Computed values

With r²SCAN ΔSCF on r²SCAN+rVV10 geometries, we obtain for a C atom (in C12H14Hf; bonded to 3 C and Hf; one of 2 alike) of the adsorbed product of the step O-H* + O-Hf(MeCp)2(OMe)* → (O)2Hf(MeCp)2* + MeOH (earlier: Hf(MeCp)2Me(OMe) binds at O-H and loses Me as CH4) on SiO2 (amorphous, 4.1 surface OH per nm²) (θ = 0.69 nm⁻²) (remark: its lab check passed, but had no case like this; one small patch, and a learned potential made the glass; the surface is metastable, as it has a lower form; the product may have lower forms) a BE(C 1s) relative to E_vac of the surface prior to adsorption (single-line experimental calibration) of 290.33 eV. Calculations on the reaction ZrBr4* → Zr vacancy + ZrBr4(g) at a top Zr atom (originally bonded to already come out onto the surface, 6.4 Å from its site, and has 6 F) on fluorinated (-111) surface of monoclinic ZrO2 with 18.0 F atoms per nm² (reconstructed surface, 1.33 nm² cell) with rev-vdW-DF2//r²SCAN+rVV10 (remark: not checked against measurements; a state may be metastable; includes a rearrangement of the surface; the surface has many rebuilt forms, and lower ones may exist; the surface is metastable, as it has a lower form) yield a desorption energy of the volatile etch product of 1.65 eV. Calculations on one Rh atom on free-standing graphene with a single C vacancy whose 3 rim atoms are replaced by N with r²SCAN+rVV10 (remark: this method missed its lab check) yield a −ΔE_ads at the most stable site, relative to the free atom of 4.19 eV, a saddle-point energy for permeation relative to the free atom of -1.66 eV, an E_f at the lowest-energy site (μ_Rh = bulk Rh) of 1.60 eV, a transition-state energy for passing through the sheet, relative to bulk Rh of 4.13 eV, a lowest-energy-site energy with respect to an adatom on the pristine monolayer of -2.79 eV and an energy change from an adatom on the pristine sheet to the transition state for crossing the sheet of -0.27 eV. Calculations on gaseous Mg(SH)2 (name: bis(sulfanyl)magnesium) with ωB97X-D3(BJ) yield a Mg Hirshfeld charge of 0.61 e and a Hirshfeld partial charge on each hydrosulfide ligand of -0.31 e.